DFT results

With r²SCAN, we obtain for an ordered alloy with Bi on 1 of 8 N sites in aluminium nitride (space group P6₃mc) (B4 parent lattice, cell formula Al₈N₇Bi, cell symmetry P3m1, total charge 0) (remark: good to about 1 Å³) a ΔV per Bi atom vs. the undoped host of 29.2 Å³.